Calculations on a substrate-free film of 7 cation planes cut parallel to (100) from a halite-type MgO crystal (Fm-3m) (bare 3×3 supercell of 79 Å² with 1 Ca substituting for Mg, dopants in the surface cation layer) with r2SCAN+rVV10 (remark: not checked against measurements) yield a mean change on doping in the bond vectors of cation layer 1, counted from the face near the dopants of 0.09 angstrom, a mean change on doping in the bond vectors of cation layer 2, counted from the face near the dopants of 0.02 angstrom, a mean change on doping in the bond vectors of cation layer 3, counted from the face near the dopants of 0.01 angstrom, a mean change on doping in the bond vectors of cation layer 4, counted from the face near the dopants of 0.00 angstrom, a mean change on doping in the bond vectors of cation layer 5, counted from the face near the dopants of 0.00 angstrom and a mean change on doping in the bond vectors of cation layer 6, counted from the face near the dopants of 0.00 angstrom.
With HSE06-D3(BJ)//r2SCAN+rVV10, we obtain for the etch step (*Si)(*SiH)2Si• + SF6(g) → (*Si)(*SiH)2SiF + SF5(g) (the dangling bond taking F from SF6) on (110) surface of silicon with every outermost atom terminated by a single hydrogen atom (supercell cross-section 1.25 nm²) (remark: this method missed its lab check on barriers; semilocal DFT tends to lower or remove radicals' barriers) a forward barrier from the adsorbed state of 0.53 eV, a transition-state energy minus the sum of the isolated reactant energies of 0.35 eV, a reverse barrier from the adsorbed products of 1.96 eV and an overall activation barrier including desorption (largest uphill energy difference from any state to a later one) of 0.53 eV.
With harmonic transition-state theory on r2SCAN+rVV10//rev-vdW-DF2, we obtain for the dissociation of adsorbed N2O into adsorbed NO and N on C2H5-precovered Ru(0001) (4.9 C2H5 per nm²) (cell cross-section 1.02 nm^2) (remark: the same calculation in rev-vdW-DF2 missed its lab check on clean surfaces' barriers; the layer has a lower arrangement that the search missed; the layer rearranges into a higher form than its reference, and a lower one may exist; the search may have missed a lower arrangement of the layer) a log10 k_fwd (s⁻¹) at 200 °C of 11.2, a log10 k_fwd (s⁻¹) at 300 °C of 11.6, a log10 k_fwd (s⁻¹) at 400 °C of 11.8 and a log10 of the reverse reaction rate per site in s⁻¹ at unit coverages and 300 °C of -8.3.
With DFT (r2SCAN), we obtain for an In atom (bonded to 5 O; 3.65 Å from the defect) at interstitial H (charge -1; as a hydroxyl; nearest metals In at 2.7 Å, In at 2.7 Å, In at 2.7 Å, In at 2.8 Å and Ga at 3.1 Å) in amorphous In-Ga-Zn oxide (In:Ga:Zn = 3:1:1) (remark: not checked against measurements; a learned potential made the glass; metals trap two of the electrons, and in HSE06 such forms are almost never as stable as charge +1; includes a lasting rearrangement of the glass; without the cell's charged background, about 0.2 eV higher per unit of positive charge; with the core hole its sign may differ) an initial-state In 1s binding energy relative to the average for indium in the defect-free film of -0.35 eV and an In 1s binding energy shift without final-state effects, relative to the same atom in the absence of the defect of -0.60 eV.
Calculations on the Va(Si)-Zr(Si) complex in low quartz (SiO2) (net magnetization 0 μB (q = 0), 1 μB (q = -1)) with HSE06 + one-dimensional multiphonon theory (remark: a lower electronic state was found; the carrier changes its orbital on the way; one vibration describes it poorly; near or past the s-wave limit, so it only shows fast capture; such values missed their lab check badly, and real capture can be far faster) yield a hole capture cross-section σ_p at 300 K via direct multiphonon emission, defect charge q = -1 before capture of 6.8e-12 cm², a hole capture cross-section σ_p at 150 K via direct multiphonon emission, defect charge q = -1 before capture of 1.4e-11 cm², a hole capture cross-section σ_p at 450 K via direct multiphonon emission, defect charge q = -1 before capture of 4.4e-12 cm², a hole capture coefficient C_p at 300 K by direct multiphonon capture, initial charge state -1 of 3.8e-05 cm³/s and a thermal activation energy of σ_p near 300 K, hole capture by the defect in charge state -1 of -0.03 eV.
With DFT (r2SCAN), we obtain for In-doped Rh Σ5 (210)[001] symmetric tilt grain boundary (fcc) (Rh substitutional site, 1.9 Å off the boundary plane, 1 solute/0.81 nm²) (remark: this method missed its lab check) a solute binding energy relative to a substitutional site in bulk Rh, negative if bound of -0.51 eV.
Calculations on a Pb(Ga) center in wurtzite GaN (q = -1, w/o free-carrier scattering, directional avg.) with PBEsol (partly with r2SCAN force constants) + T-matrix and Boltzmann transport (remark: the same calculation in r2SCAN missed its lab check on dopants that give free carriers; the defect's scattering is probably a little low) yield a lattice thermal conductivity at 300 K for a defect concentration of 1 × 10¹⁷ cm⁻³ of 222 W/(m K), a κ_ph (T = 300 K, n_def = 1 × 10¹⁸ cm⁻³) of 208 W/(m K), a phononic thermal conductivity at 300 K with 1 × 10¹⁹ defects per cubic centimetre of 161 W/(m K) and a lattice thermal conductivity (LTC) with 1 × 10^20 defects/cm^3 at T = 300 K of 72.0 W/(m K).
With r2SCAN ΔSCF on r2SCAN+rVV10 geometries, we obtain for a surface Ta atom (bonded to H and 10 Ta, and to 2 C of the adsorbate; 0.1 Å above the adsorbate-free surface's top heavy atom; one of 2 alike) beside reacted GaEt3 (split into C2H5Ga (on Ta), C2H5 (on Ta), C2H4 (on Ta) and H (on Ta)) on Ta(110) (clean surface) (coverage = 0.81/nm2) (remark: its lab check passed, but had no case like this; other products may be lower) an E_B(Ta 4f7/2) (E_F = 0, calibrated to one experimental line) of 22.04 eV, a Ta 4f7/2 BE shift from the substrate signal of 0.48 eV, an initial-state part of BE(Ta 4f7/2) − BE(substrate Ta 4f7/2) of 0.51 eV and a final-state relaxation term in BE(Ta 4f7/2) − BE(substrate Ta 4f7/2) of -0.03 eV.
With DFT (r2SCAN), we obtain for an added Ir atom in HfC [Fm-3m, no. 225] (having replaced one C by kick-out, that C pushed off its site) a Bader charge on Ir of -1.33 e, a local magnetic moment on Ir of 0 Bohr magnetons, a relaxation volume of 23.3 Å^3, a shortest Ir-C interatomic distance of 2.06 angstrom and a shortest Ir-Hf interatomic distance of 2.53 angstrom.
Calculations on a Ga atom (bonded to 4 O; 3.65 Å from the defect) at an O vacancy holding one H (charge +1; as H on metal; the missing O was bonded to 1 Ga and 3 Zn; nearest metals Ga at 1.8 Å, Zn at 2.3 Å, Zn at 2.4 Å, Zn at 2.5 Å and Zn at 3.6 Å) in amorphous Ga-Zn oxide (Ga:Zn = 1:2) with LAK on r2SCAN geometries (remark: such values missed their lab check; a learned potential made the glass; the sign means little, as η is near 1) yield a ⁷¹Ga C_Q of 17.6 MHz.
Calculations on the Va(O)-N(O) complex in beta-Ga2O3 (O sites: CN = 4 to Ga, d_avg = 2.01 Å, and CN = 3 to Ga, d_avg = 1.87 Å, M = 1 μB (q = +2), 0 μB (q = +1), metastable at q = +1) with HISS (remark: such values missed their lab check) yield a free-to-bound emission linewidth at 0 K (electron capture in charge state +2) of 0.57 eV.
Calculations on W(NtBu)2(NMe2)2 adsorbed on fluorinated rutile SnO2(110), with 4.7 terminal F and 4.7 bridging F per nm² (molecular adsorption, coverage 0.58 nm⁻²) with r2SCAN+rVV10 (remark: the gap nearly closes, so it's sensitive to the cell and method) yield a shortest bond length between an W atom of the adsorbate and an F atom of the surface of 2.16 angstrom, a largest Δr(W–N) upon adsorption of 0.194 angstrom, a largest Δr(C–N) upon adsorption of -0.011 angstrom and a largest Δr(C–H) upon adsorption of -0.010 angstrom.
With DFT (r2SCAN), we obtain for one chlorine atom introduced into the amorphous Ta4N5 structure (one structural model, energetically preferred site, distances to Ta: 2.43, 2.57, 2.72, 3.11 Å) (remark: a most stable site has a host atom moved to another place, and a lower one may have been missed; a learned potential made the glass) a lowest of the three local vibrational mode (LVM) frequencies of Cl in the frozen host of 175 cm-1, a vibrational wavenumber of Cl in the frozen host (intermediate of three modes) of 244 cm-1 and a Cl vibrational frequency (frozen host, highest of three modes) of 319 cm-1.
Calculations on gaseous Hf(OMe)4(NCMe) (name: (acetonitrile)tetramethoxohafnium) with PBE0-D3(BJ)//ωB97X-D3(BJ) (remark: not checked against measurements; the ion may have a lower form) yield an adiabatic electron affinity EA_ad of 0.39 eV.
With RPBE//r2SCAN+rVV10, we obtain for the reaction O-H* + O-Si(OH)3* → (O)2Si(OH)2* + H2O (condensation; following O-H* + SiCl4 → O-SiCl3* + HCl and then O-SiCl3* + H2O → O-SiCl2(OH)* + HCl and then O-SiCl2(OH)* + H2O → O-SiCl(OH)2* + HCl and then O-SiCl(OH)2* + H2O → O-Si(OH)3* + HCl; the grafted Si is bonded to one O of the surface) on hydroxylated α-Al2O3(0001) slab carrying 15.3 bridging OH groups per square nanometre (slab area 1.37 nm² per cell) (remark: not checked against measurements) an energy barrier of 1.29 eV, a reverse barrier from the adsorbed products of 0.87 eV and a largest energy rise from any state to any later state along the reaction coordinate, including product desorption of 1.29 eV.
With RPBE, we obtain for In on Zr's site next to a vacancy of Zr in rock-salt ZrN [Fm-3m] (in the lowest form on its migration path) (remark: a rival form or path lies close; not checked against measurements) a P_min, lowest principal value of the elastic dipole tensor P_ij (P > 0 for expansion) of -2.4 eV, a second-largest principal component of the elastic dipole tensor (positive if the defect expands the lattice) of -0.7 eV and a largest eigenvalue of the defect force-dipole tensor (positive when the defect expands the lattice) of -0.7 eV.
With harmonic transition-state theory on r2SCAN+rVV10//rev-vdW-DF2, we obtain for adsorbed (CH3)2NNH2 splitting into adsorbed N(CH3)2 and NH2 on Mo(110) predosed with 2.3 (Cp) per nm² (cell cross-section 1.75 nm^2) (remark: the same calculation in rev-vdW-DF2 missed its lab check on clean surfaces' barriers; any barrier to entering the layer is left out; may be too fast, as any rise to the separated fragments isn't counted) a log10 of the unblocked reaction probability per gas-surface encounter at 300 °C (no blocking by the layer) of 0.0.
With TASK, we obtain for an O vacancy near the interface of amorphous Al2O3 on single-layer WSe2 (at a depth of 1.7 Å in amorphous Al2O3 from interface 1, 3-fold coordinated by Al) (remark: one site in one model; not converged with the cell's size; a lower structure may be missing; the same calculation in HSE06 missed its lab check) an effective correlation energy U for defect charge q = +1 of 0.26 eV.
Calculations on polar orthorhombic (Pca21) ZrO2 with Ba on 6.25% of the cation sites and compensating vacancies on 3.12% of the O sites (film orientation (111), biaxial strain -2%, one Zr30Ba2O62 SQS, switching path: uniform, via tetragonal) with HSE06 on r2SCAN+rVV10 geometries (remark: not checked against measurements; the tetragonal structure is distorted; the reversed state isn't stable) yield a barrier height to the tetragonal (t) phase of 15.5 meV per formula unit.
With hybrid DFT (HSE06), we obtain for the Mg(Ti)-Mg(Ti) complex in rutile TiO2 [P42/mnm, no. 136] (charge -1, spin 1/2, about C1 symmetry, nucleus: O with 3 Ti at 1.90 to 2.01 Å, 2.53 Å from the atom with the most spin) (remark: this charge is never the stable one; the sign means little, as η is near 1) a ¹⁷O quadrupole coupling constant of 1.89 MHz and an asymmetry parameter η of 0.92.
With hybrid DFT (HSE06), we obtain for a complex of one oxygen vacancy and 2 hydrogen atoms near the interface of Al2O3 on GaN(0001) (0.8 Å inside the a-Al2O3 layer, measured from interface 1 with the Ga-face (0001) of GaN) (remark: one site in one model; shallow levels aren't counted; the passivant doesn't stay bonded at the defect; a nearby site is lower; a lower state of another sort isn't counted) a stable charge state at the VBM of GaN of 4 e and a lowest-energy charge state with the Fermi level at the GaN CBM of 0.00 e.
Calculations on a free-standing (101) film of 6 cation layers cut from tetragonal (P42/nmc) ZrO2 (indexed on a 3.6 × 3.6 × 5.2 Å cell, bare, doped with 1 Mg for Zr and 1 O vacancy per 45 Å² cell, dopants in the second cation layer) with r2SCAN+rVV10 (remark: this method missed its lab check; the doped film is only metastable with the dopants in the middle; includes a rearrangement of a face with the dopants in the middle) yield a segregation energy from the film center, negative if favorable of -1.034 eV per Mg.
Calculations on the band of the bend of OH bonded to Al (mixed with the Al-O stretch of OH bonded to Al; one mode per cell) at the reacting site after the step O-H* + SiMe3(NMe2) → O-SiMe3* + HNMe2 on AlN(10-10) surface with each top-layer Al capped by one OH and each top-layer N by one H (supercell cross-section 0.9 nm²) with r2SCAN+rVV10 (remark: the product may have lower forms) yield a harmonic vibrational wavenumber ν̃ of 726 cm-1.
With PBEsol ΔSCF on r2SCAN+rVV10 geometries, we obtain for a surface Cu atom (bonded to 9 Cu, and to C of the adsorbate; 0.1 Å above the adsorbate-free surface's top heavy atom; one of 3 alike) beside the adsorbed product of the step W(CO)6 → W(CO)5* + CO* on Cu(111) (clean surface) (coverage = 1.14/nm2) (remark: its lab check passed, but had no case like this; the product may have lower forms) an E_B(Cu 2p3/2) (E_F = 0, calibrated to one experimental line) of 933.00 eV and a Cu 2p3/2 BE shift from the substrate signal of 0.19 eV.
Calculations on vacancy-mediated migration of iridium in MoSi2 [I4/mmm, no. 139] (on the Mo sublattice, in a pair with one Mo vacancy) with DFT (r2SCAN) yield a net Bader charge of the Ir atom in the transition state of -1.49 e, a magnetic moment of Ir at the transition state of 0 Bohr magnetons, a transition-state relaxation volume of 7.6 Å^3, a shortest Ir–Si separation in the transition-state geometry of 2.50 angstrom and a shortest Ir–Mo separation in the transition-state geometry of 3.02 angstrom.
Calculations on an O atom (of a hydroxyl; neighbours Ga at 1.88 Å (which has 5 O), Zn at 2.10 Å (5 O); H at 0.971 Å; 0.97 Å from the defect) at an O vacancy holding two H (charge +2; as one H on metal and a hydroxyl; the missing O was bonded to 1 Ga and 3 Zn; nearest metals Zn at 1.8 Å, Zn at 1.9 Å, Ga at 2.2 Å, Zn at 2.9 Å and Ga at 3.3 Å) in amorphous In-Ga-Zn oxide (In:Ga:Zn = 1:3:2) with HSE06 on r2SCAN geometries (remark: such values missed their lab check; a learned potential made the glass) yield a NQCC C_Q for ¹⁷O of -6.45 MHz and an electric field gradient asymmetry parameter of 0.81.
With r2SCAN on r2SCAN+rVV10 geometries, we obtain for 2H-MoTe2 (space group P63/mmc) with C replacing 2.08% of the Te atoms (5.4×10²⁰ cm⁻³) (bulk layered host at its undoped r2SCAN+rVV10 lattice constants, regularly spaced neutral dopants, without spin-orbit effects) (remark: not checked against measurements) an energy of the K conduction-band valley above the conduction-band minimum (undoped host) of 0.139 eV, a doped-minus-undoped energy of the conduction valley at K relative to the conduction band edge of -0.038 eV, a depth of the K hole valley below the top of the valence band in the undoped host of 0.071 eV and a change upon doping in how far the K valence valley lies below the VBM of -0.081 eV.
Calculations on polar orthorhombic (Pca21) Hf0.5Zr0.5O2 with Er on 6.25% of the cation sites and compensating vacancies on 1.56% of the O sites ((001) film at +2% biaxial strain, one quasi-random Hf15Zr15Er2O63 cell, uniform polarization reversal with oxygen crossing the cation planes, through Pbcm) with r2SCAN+rVV10 (remark: 4f levels left out) yield a volume per cation at the transition state of 33.68 Å^3 and a computed energy band gap (at the transition state) of 3.5 eV.
With G0W0@ωB97X-D3(BJ)//ωB97X-D3(BJ), we obtain for gaseous WOF4(NHMe2) (name: (dimethylamine)tetrafluorooxotungsten) (remark: not checked against measurements) an ionisation energy of occupied level 19, counted from the highest, degenerate levels grouped of 29.0 eV, an ionisation energy of occupied level 20, counted from the highest, degenerate levels grouped of 29.8 eV, an ionisation energy of occupied level 21, counted from the highest, degenerate levels grouped of 36.2 eV and an ionisation energy of occupied level 22, counted from the highest, degenerate levels grouped of 36.8 eV.
With r2SCAN with HSE06 band edges, we obtain for Ge on Zr's site in PbZrO3 [Pbam] (remark: the host's gap is unsure) a (0/-2) level relative to the valence band maximum of 3.26 eV and a (0/-2) level's depth below the conduction band minimum of 0.60 eV.
Calculations on a W(Mg) center in ordered Mg0.5Zn0.5O [Pmc21, no. 26] (ordered alloy) with hybrid DFT (HSE06) yield a zero-phonon transition energy for electron capture by the q = +3 defect of 1.96 eV, a relaxation energy for electron capture in charge state +3 of 1.18 eV, a mean phonon energy of the q → q − 1 electron-capture transition with q = +3 of 78 meV, a Huang–Rhys factor S (lower bound, electron capture, q = +3) of 15.0, a classical barrier for nonradiative electron capture in the +3 charge state of 0.13 eV and a peak photon energy emitted if electron capture by the +3 charge state is radiative of 0.78 eV.
Calculations on a Ti(Al) center in cubic AlSb (charge state -1, 2 unpaired electrons, free-carrier scattering neglected, defect concentration 1 × 10²⁰ cm⁻³) with r2SCAN + T-matrix and Boltzmann transport (remark: this method missed its lab check on dopants that give free carriers; the defect's scattering is probably a little low; leaves out scattering by the defect's spin or reorientation) yield a κ_lat at 300 K with the defect modeled as a pure force-constant perturbation of 31.7 W/(m K).